DFT results

InPaO₄ (R3̄m) by DFT-HSE06 => computed least direct gap 4.64 eV, computed band gap with spin-orbit coupling 4.37 eV